DFT results

crystal, space group, case, theory, remark, highest phonon wavenumber at q = 0 (without LO–TO splitting) [cm^-1]
Ba3BeN2Se, "P4/mmm, #123", -, PBEsol, without LO-TO splitting, 1115
LaSc2Ga2N5, "R-3m, #166", -, PET-OMAD-S (machine-learned potential), without LO-TO splitting, 625
Sr3Bi2Se4Te2, "R-3m, #166", -, rVV10, without LO-TO splitting, 184
CuGa3As2Te2, "P-4m2, #115", -, GAM, without LO-TO splitting, 235
LiHg2TlTe2Se2, "C2, #5", -, GAM, without LO-TO splitting, 297
orthorhombic TiPd martensite, -, -, SevenNet-l3i5 (machine-learned potential), without LO-TO splitting, 197
Cd2Sn2S3Se, "Cm, #8", lattice fixed to that of Sn2Pb2S3Se, PBEsol, without LO-TO splitting, 241
alpha-manganese selenide, -, -, MACE-MPA-0 (machine-learned potential), not the ground state; without LO-TO splitting, 140
Ca2Ag8ZnHg, "P-6m2, #187", lattice fixed to that of Sr2Ag8ZnHg, r2SCAN, without LO-TO splitting, 204
Nb2Au, I4/mcm, -, PET-OMat-S (machine-learned potential), without LO-TO splitting, 248
Ni3Cu2, "R-3m, #166", at a pressure of 8 GPa, MACE-MPA-0 (machine-learned potential), without LO-TO splitting, 286
Ga2Al3As3Sb2, "Imm2, #44", (001) plane strained biaxially by +1.5%, r2SCAN, without LO-TO splitting, 360
La2Ni2AlSi, "P4mm, #99", -, HSE06, without LO-TO splitting, 314
SrMgC2O6, "R-3, #148", "(0001)-plane biaxial strain: +2%, cell clamped out of plane", r²SCAN+D3(BJ), without LO-TO splitting, 1434
thortveitite (scandium disilicate), "C2/m, #12", "(001)-plane biaxial strain: +2.4%, cell clamped out of plane", PBEsol, without LO-TO splitting, 1083
Hg2SnGeP4, "I-4, #82", -, r2SCAN, without LO-TO splitting, 363
WIr2Cu, "I4/mmm, #139", -, HSE06, without LO-TO splitting, 225
MgZnSeTe, "R3m, #160", (0001) plane strained biaxially by -1.6%, PBEsol, without LO-TO splitting, 280
α-tin monosulfide, "Pnma, #62", (001) plane strained biaxially by +3%, PBEsol, without LO-TO splitting, 275
BaGeAs2O8, "C2/m, #12", (001) plane strained biaxially by -2%, r2SCAN, without LO-TO splitting, 949
SrCoO6I, "P312, #149", lattice fixed to that of SrRhO6I, SevenNet-l3i5 (machine-learned potential), without LO-TO splitting, 609
Fr2KScI6, Fm-3m, -, r2SCAN, without LO-TO splitting, 206
CdSiN2, I-42d, -2.4% biaxial strain in the (001) plane, SOGGA, without LO-TO splitting, 920
BaSrPtSi, "R3m, #160", -, PBEsol, without LO-TO splitting, 285